Calculated properties

ωB97X-D3(BJ) gives an intermediate of the gas-phase ligand exchange Rh(acac)(cod) + BCl3 → Rh(cod)Cl + BCl2OC(CH3)(CHC(CH3)(O)) (singlet, with both the old and the new bonds; acac: acetylacetonate, cod: 1,5-cyclooctadiene) a Rh–O distance (bond broken in the reaction) of 2.11 Å, a MBO of the Rh–O bond that breaks in the reaction of 0.31, a B–Cl distance (bond broken in the reaction) of 1.92 Å, a MBO of the B–Cl bond that breaks in the reaction of 0.88, a Rh-Cl bond distance (bond that forms during the reaction) of 2.54 Å and a MBO of the Rh–Cl bond that forms in the reaction of 0.44. ωB97X-D3(BJ) gives the gas-phase protolysis Rh(EtCp)(CO)2 + CH3OH → Rh(CH3O)(CO)2 + EtCpH (EtCpH: 1-ethylcyclopentadiene) a r_Rh–O (new bond in product 1) of 1.88 Å, a BO_Mayer(Rh–O) of the new bond in product 1 of 0.69, a Hirshfeld stockholder charge on the first product's rhodium atom of 0.31 e, a r_H–C (new bond in product 2) of 1.11 Å and a H–C Mayer bond order in the second product (new bond) of 0.92.